Compound  Symmetry  System  Method  Remark  Result
CuAg4  -  thin film exposing the (001) face, approximately 11 Å in thickness, {103}-oriented with respect to the parent tetragonal axes  r2SCAN meta-GGA  -  E_vac − EF 4.17 eV
VAlO4  No. 63  -  r2SCAN meta-GGA  -  mean atomic volume 10.8 Å³ per atom
GaIn7Te3Se5  No. 156  neutral vacant selenium site (VSe) (site 1 of 5), 48-atom host supercell  HISS  -  calculated widest band gap in the vicinity of the Fermi level 0.831 eV; calculated electronic gap between occupied and empty levels 0.831 eV
chalcopyrite AlCuS2  No. 122  iron-on-aluminum substitution (FeAl), substituted fraction x = 1/8  vdW-DF  doubtful: it includes the strain energy of another functional's geometry  ΔE_sub 2.09 eV
CuRh5 (110)  No. 12  6.8 Å slab  BEEF-vdW  -  E_vac − EF 4.83 eV
W2B  No. 140  chromium-on-tungsten substitution (CrW), substituted fraction x = 1/16  SCAN  -  density of electronic states g(E) within roughly 0.4 eV on either side of the Fermi level 0.519 states/eV per atom
Mn4AlC2As  P-6m2  -  PBEsol+DMFT  -  largest screened d-shell local moment in the paramagnetic phase 1.270 μB; max. instantaneous d moment 2.240 μB; mass enhancement m*/m 2.893
NiO2  -  F substituting for O in a sheet, 1 in 24  DFT (PBEsol)  -  IP 7.11 eV
PtLi2O3  No. 12  -  r²SCAN+rVV10  -  mean atomic volume 9.2 Å³ per atom
CrLaCl3F3  No. 42  -  PBEsol+U  doubtful  hole effective mass (harmonic mean over directions) 1.606 m0
Zn3HgS4  No. 6  neutral sulfur interstitial (S_i), 32-atom simulation cell, with respect to the elemental phases  r²SCAN+rVV10  -  defect formation enthalpy ΔHf 1.78 eV
Sn5Cd4GeO16  No. 2  neutral vacant oxygen site (VO) (site 4 of 8), 52-atom simulation cell, with respect to the elemental phases  r2SCAN meta-GGA  doubtful: the cell isn't fully relaxed  defect formation enthalpy ΔHf 3.59 eV
Ag4LaMg5  No. 123  neutral silver antisite on the magnesium site (AgMg) (site 2 of 3), 40-atom simulation cell, with respect to the elemental phases  TM  doubtful: it includes the strain energy of another functional's geometry  defect formation enthalpy ΔHf 0.15 eV
MnInF3 (100)  No. 40  6.1 Å slab  DFT (PBEsol)  not the ground state  maximum site-projected spin moment 4.140 μB
AgCuCl8  No. 5  -  rev-vdW-DF2  -  ΔHf -0.35 eV/atom
InAsO4 (100)  No. 141  10.3 Å slab  DFT (PBEsol)  -  surface energy σ 0.47 J m-2
Pb4Sn4S2TeSe5  Pm  -  PET-MAD-S 1.6 (machine-learned potential)  -  mean atomic volume 28.9 Å³ per atom
AlB2-type MoB2  -  nitrogen-on-boron substitution (NB), doped with 6.25% nitrogen  DFT-LDA  -  density of electronic states g(E) within roughly 0.4 eV on either side of the Fermi level 0.378 states/eV per atom
Cd2ZnMgO4  No. 47  -  DFT (PBEsol)  -  ΔHf -1.47 eV/atom
CuPd4  No. 139  -  DFT (PBEsol)  -  mean atomic volume 13.9 Å³ per atom
NiCoLaP2 (100)  No. 119  5.7 Å slab  BEEF-vdW  doubtful  net magnetization 0.00 μB per atom
Ni2B  No. 140  sulfur-on-boron substitution (SB), substituted fraction x = 1/8  DFT (PBEsol)  -  density of electronic states g(E) within roughly 0.4 eV on either side of the Fermi level 0.602 states/eV per atom
Lu2Y6O  No. 225  -  SevenNet-l3i5 (machine-learned potential)  -  mean atomic volume 28.0 Å³ per atom
SrCaS2  I41/amd  -  PBE0  -  calculated VBM–CBM gap 4.13 eV
BiLaKCsSe4  No. 10  -  r2SCAN meta-GGA  -  density ρ 5.108 g/cc; mean nearest-neighbour (NN) spacing 3.132 Å; unit cell dimension a 7.631 Å; length of lattice vector b 4.399 Å; c-axis length 8.487 Å; cell angle beta (conventional cell) 107.5 degrees
Bi2HgSn2 (001)  No. 2  17.2 Å slab  optB86b-vdW  -  density of electronic states g(E) within roughly 0.2 eV on either side of the Fermi level 0.481 states/eV per atom
Ga8P5As3  No. 1  antimony-on-arsenic substitution (SbAs) (site 3 of 3), substituted fraction x = 1/6  r2SCAN meta-GGA  -  unit cell dimension a 3.934 Å; length of lattice vector b 8.776 Å; c-axis length 10.41 Å; mean dopant–neighbour distance over the 4 closest atoms 2.573 Å; per-atom volume change ΔV/V0 1.548 %
NiCo (11-20)  No. 187  4.9 Å slab  DFT (PBEsol)  -  net magnetization 1.29 μB per atom
CrNaF6  No. 225  -  r²SCAN+rVV10  -  mean atomic volume 16.1 Å³ per atom
Ga5InTeSe5  No. 8  ultrathin sheet, 2L  r²SCAN+rVV10  -  energy of cleavage 0.25 J m-2
PbSnZnRh4Fe  No. 119  -  MACE-MPA-0 (machine-learned potential)  -  mean atomic volume 15.8 Å³ per atom
Ba2Pd4SbBi3  No. 21  cadmium-on-palladium substitution (CdPd) (site 2 of 3), substituted fraction x = 1/12  AM05  doubtful: it includes the strain energy of another functional's geometry  ΔE_sub 0.34 eV